Compound  Space group  Functional  Remark  Mixing energy relative to LaN and YN in the Fm-3m structure [meV atom⁻¹]
cubic La₃YN₄ (lanthanum yttrium nitride)  Pm-3m  AM05  doubtful: the cell and its end members may not have kept one structure  58.95